Relaxed structures from a DFT study of the reaction O-WCl4* + H2S → O-WCl3(SH)* + HCl (co-reactant's ligand exchange; following O-H* + WCl5 → O-WCl4* + HCl; the grafted W is bonded to one O and one OH of the surface) on α-cristobalite SiO2(101) with 4.9 single silanols per nm²

They can include metastable forms and reference structures, such as a clean host or a free molecule. Learned potentials proposed many of the starting structures, and made any amorphous part.

A slab (Cl3H16O64SSi32W, net moment 1 μB), relaxed in r2SCAN+rVV10 with the first 40 atoms held:
117
Lattice="12.8567 0 0 -2.0524 12.6918 0 0 0 25" pbc="T T F"
H 7.08 2.814 6
H 3.353 5.987 6
H -0.375 9.16 6
H 8.755 12.333 6
H 1.73 0.184 6.474
H 10.859 3.357 6.474
H 7.132 6.53 6.474
H 3.405 9.703 6.474
O 5.86 1.102 7.332
O 2.133 4.275 7.332
O 11.262 7.448 7.332
O 7.535 10.621 7.332
Si 6.589 2.542 7.355
Si 2.862 5.715 7.355
Si -0.866 8.888 7.355
Si 8.264 12.061 7.355
Si 2.254 0.294 7.843
O 9.266 0.518 7.774
Si 11.383 3.467 7.843
O 5.539 3.691 7.774
Si 7.656 6.64 7.843
O 1.812 6.864 7.774
Si 3.929 9.813 7.843
O 10.942 10.037 7.774
O 0 2.816 7.898
O 9.129 5.989 7.898
O 5.402 9.162 7.898
O 1.675 12.335 7.898
Si 5.232 0.017 8.345
O 2.383 1.84 8.29
Si 1.505 3.19 8.345
O 11.512 5.013 8.29
Si 10.634 6.363 8.345
O 7.785 8.186 8.29
Si 6.907 9.536 8.345
O 4.058 11.358 8.29
O 7.806 2.577 8.414
O 4.078 5.75 8.414
O 0.351 8.923 8.414
O 9.48 12.096 8.414
Si 1.647 8.063 8.849
Si 10.777 11.24 8.843
Si 9.108 1.718 8.854
O 10.408 2.675 8.863
Si 5.378 4.893 8.856
O 6.68 5.847 8.864
O 2.95 9.021 8.867
O -0.77 12.187 8.866
O 5.252 0.636 9.841
O 1.536 3.834 9.821
O 10.647 7.006 9.824
O 6.955 10.157 9.83
O 1.425 7.487 10.342
O 10.544 10.671 10.332
O 8.939 1.134 10.351
O 5.185 4.335 10.361
O 0.149 2.115 11.231
Si 4.648 0.395 11.314
Si 0.892 3.553 11.268
O 9.264 5.317 11.27
Si 10.019 6.748 11.288
O 5.494 8.5 11.258
Si 6.313 9.897 11.282
O 1.817 11.656 11.301
O -0.149 4.729 11.63
O 5.304 11.114 11.608
O 3.62 1.576 11.693
O 8.993 7.936 11.657
Si 11.075 10.843 11.844
Si 9.45 1.336 11.878
Si 5.701 4.522 11.888
Si 1.956 7.621 11.863
O 3.434 7.011 12.006
O -0.309 10.172 11.954
O 10.927 0.719 12.097
O 7.172 3.891 12.069
O 9.558 2.898 12.258
O 5.81 6.078 12.31
O 2.075 9.19 12.286
Si 1.212 10.539 12.278
O -1.595 12.392 12.265
O 5.82 0.387 12.424
Si 12.473 1.082 12.368
O 2.066 3.583 12.376
Si 8.709 4.268 12.38
O 11.215 6.773 12.376
Si 4.953 7.443 12.368
O 7.461 9.892 12.414
O 8.414 0.548 12.835
Si 3.385 2.751 12.792
O 4.673 3.722 12.85
Si -0.362 5.871 12.764
O 0.941 6.833 12.837
Si 8.802 9.07 12.807
O 10.061 10.084 12.828
Si 5.107 12.224 12.765
O -0.177 1.762 13.833
O 1.299 11.189 13.806
O 8.828 4.908 13.863
O 5.127 8.062 13.855
H 4.974 9.003 14.006
O 4.911 11.392 14.146
H 0.712 1.716 14.211
O 2.999 2.131 14.241
H 9.712 5.07 14.213
O -0.722 5.183 14.189
O 8.707 8.443 14.289
H -0.389 4.295 14.356
H 8.002 7.815 14.469
H 3.664 1.687 14.784
H 4.421 11.823 14.86
Cl -0.633 9.5 15.383
W 0.975 11.116 15.59
Cl 4.721 0.05 16.04
S 2.209 9.551 16.69
Cl -0.457 12.432 16.745
H 3.295 10.287 17.016

A slab (Cl3H16O64SSi32W, net moment 1 μB), relaxed in r2SCAN+rVV10 with the first 40 atoms held:
117
Lattice="12.8567 0 0 -2.0524 12.6918 0 0 0 25" pbc="T T F"
H 7.08 2.814 6
H 3.353 5.987 6
H -0.375 9.16 6
H 8.755 12.333 6
H 1.73 0.184 6.474
H 10.859 3.357 6.474
H 7.132 6.53 6.474
H 3.405 9.703 6.474
O 5.86 1.102 7.332
O 2.133 4.275 7.332
O 11.262 7.448 7.332
O 7.535 10.621 7.332
Si 6.589 2.542 7.355
Si 2.862 5.715 7.355
Si -0.866 8.888 7.355
Si 8.264 12.061 7.355
Si 2.254 0.294 7.843
O 9.266 0.518 7.774
Si 11.383 3.467 7.843
O 5.539 3.691 7.774
Si 7.656 6.64 7.843
O 1.812 6.864 7.774
Si 3.929 9.813 7.843
O 10.942 10.037 7.774
O 0 2.816 7.898
O 9.129 5.989 7.898
O 5.402 9.162 7.898
O 1.675 12.335 7.898
Si 5.232 0.017 8.345
O 2.383 1.84 8.29
Si 1.505 3.19 8.345
O 11.512 5.013 8.29
Si 10.634 6.363 8.345
O 7.785 8.186 8.29
Si 6.907 9.536 8.345
O 4.058 11.358 8.29
O 7.806 2.577 8.414
O 4.078 5.75 8.414
O 0.351 8.923 8.414
O 9.48 12.096 8.414
Si 9.105 1.721 8.847
Si 5.381 4.892 8.849
Si 10.774 11.238 8.847
O 10.41 2.672 8.864
O 6.679 5.852 8.861
Si 1.649 8.063 8.852
O 2.949 9.024 8.866
O -0.772 12.185 8.869
O 5.231 0.623 9.846
O 1.549 3.81 9.835
O 10.689 7.026 9.812
O 6.928 10.172 9.827
O 8.895 1.15 10.338
O 5.223 4.293 10.338
O 1.458 7.478 10.347
O 10.524 10.668 10.337
O 9.291 5.314 11.195
Si 4.65 0.437 11.338
O 0.171 2.13 11.296
Si 0.937 3.557 11.303
Si 10.042 6.744 11.256
O 5.49 8.555 11.304
Si 6.305 9.95 11.298
O 1.793 11.714 11.398
O -0.104 4.746 11.641
O 9.001 7.92 11.613
O 3.638 1.639 11.698
O 5.33 11.181 11.656
Si 9.459 1.351 11.841
Si 5.756 4.542 11.849
Si 1.982 7.642 11.871
O -0.317 10.163 11.934
Si 11.06 10.815 11.851
O 10.92 0.674 11.97
O 7.225 3.91 12.075
O 3.455 7.029 12.055
O 9.628 2.913 12.22
O 5.884 6.116 12.167
Si 8.771 4.277 12.334
O 2.081 9.218 12.258
Si 1.192 10.545 12.309
O -1.635 12.361 12.301
O 5.844 0.458 12.419
Si 12.439 1.057 12.352
O 2.101 3.601 12.421
O 11.211 6.764 12.374
Si 4.986 7.443 12.374
O 7.498 9.938 12.39
O 8.436 0.626 12.849
Si 3.457 2.803 12.824
O 4.716 3.809 12.835
Si -0.34 5.892 12.76
O 0.943 6.874 12.843
Si 8.782 9.037 12.766
O 10.077 10.013 12.848
Si 5.122 12.304 12.803
O -0.268 1.754 13.816
O 8.98 4.97 13.796
O 5.078 7.99 13.889
O 1.199 11.086 13.88
H 9.879 4.931 14.151
O -0.717 5.213 14.191
H 5.923 8.3 14.231
O 8.456 8.323 14.185
O 4.951 11.545 14.213
O 3.371 2.209 14.322
H 8.692 7.394 14.283
H -0.246 4.411 14.439
H -0.17 1.163 14.571
H 2.625 1.653 14.576
H 4.497 11.974 14.944
W 1.155 10.987 15.689
Cl 2.735 9.342 15.818
Cl 1.582 0.028 15.851
H 4.081 0.847 16.651
S 2.694 12.364 16.673
Cl -0.22 9.761 16.999
